First-principles data

| Formula | Space group | Case | experiment | Theory | Remark | Result |
|---|---|---|---|---|---|---|
| monoclinic cadmium metaniobate | No. 12 | under biaxial strain of -1.2% in the (001) plane | - | DFT (PBEsol) | - | strong-absorption onset (α = 10 μm⁻¹) 4.159 eV; reflectivity R(λ = 589 nm) 15.72 %; index of refraction n for 589 nm light 2.314; imaginary refractive index (589 nm) 0.000; index of refraction n for 193 nm light 1.835; imaginary refractive index (193 nm) 1.359 |
| orthorhombic SiCP2 | No. 31 | - | - | r2SCAN+D3(BJ) | doubtful: the result may have an error that comes from the set-up or the analysis | first-shell ⟨d⟩ at the P site 2.004 Å |
| FeNi2Ga | P4/mmm | at 5 GPa | FeNi2Ga (orthorhombic martensite) at ambient pressure: saturation moment per atom 0.792 μB (5 K) | HSE06 hybrid DFT | - | magnetization M 1.0 μ_B/atom |
| tetragonal V3Ta2Al | No. 123 | - | - | r2SCAN meta-GGA | - | volume 15 Å3/atom |
| orthorhombic SrZn2O3 | No. 71 | - | - | DFT (PBEsol) | - | volume 12 Å3/atom |
| trigonal zinc tetracyanoborate | No. 164 | - | - | rev-vdW-DF2 | - | G_VRH 7.81 GPa; polycrystalline Young's modulus (Hill) 20.83 GPa; C11 41.61 GPa; C12 23.33 GPa; C13 8.89 GPa |
| WCo2Ni | P4/mmm | -1.2% uniaxial strain along [001] | - | SevenNet-0 (machine-learned potential) | - | energy relative to the unstrained structure 0.852 meV/atom; σ (uniaxial, tension positive) -1.922 GPa |
| LiAlTiSe4 | I-4 | - | - | HSE06 hybrid DFT | - | strong-absorption onset (α = 10 μm⁻¹) 2.977 eV; reflectivity R(λ = 589 nm) 19.92 %; index of refraction n for 589 nm light 2.612; imaginary refractive index (589 nm) 0.000; index of refraction n for 193 nm light 2.093; imaginary refractive index (193 nm) 0.989 |
| monoclinic HgZn4SeTe4 | No. 8 | at 4.5 GPa | - | Stillinger-Weber (force field) | - | volume 26 Å3/atom |
| triclinic C16H8F6O6S2 | No. 2 | at 1 GPa | - | r2SCAN+rVV10 | doubtful | electron band mass 2.82 m_0 |
| TaCoNi2 | P4/mmm | - | - | DFT (PBEsol) | - | DOS near EF (about ±0.2 eV) 0.218 states/eV per atom; Fermi velocity averaged over the Fermi surface 3.148 10⁵ m/s; G_VRH 127.8 GPa; polycrystalline Young's modulus (Hill) 328.5 GPa; C11 378.1 GPa; C12 207.1 GPa |
| rhombohedral MgHg4S2Se3 | No. 160 | under biaxial strain of -1.5% in the (0001) plane | - | SevenNet-0 (machine-learned potential) | - | energy relative to the unstrained structure 2.786 meV/atom; ⟨σ∥⟩ (tension positive) -1.042 GPa |